Simulation summary

Formula	Case	Theory	Remark	per-molecule reaction energy ΔEr (from the uncoated surface and gaseous reactant, ΔEr < 0 favorable) [eV]
bare tetragonal SrTiO3(001), TiO2-ended	ordered monolayer of the amine C8H19N (R-NH2 → RNH2*, R = octyl), molecules packed at 3.3 per nm², 1 to a cell	optB88-vdW on rev-vdW-DF2 geometries	not checked against measurements	-2.08
bare (110) surface of RuO2	ordered monolayer of the sulfonic acid C4H10O3S (R-SO3H → RSO3* + H*, R = butyl, H* on a surface anion), molecules packed at 2.55 per nm², 1 to a cell	BEEF-vdW on rev-vdW-DF2 geometries	not checked against measurements; r2SCAN+rVV10's magnetism here may be an artefact; without spin, though the layer may be magnetic	-2.82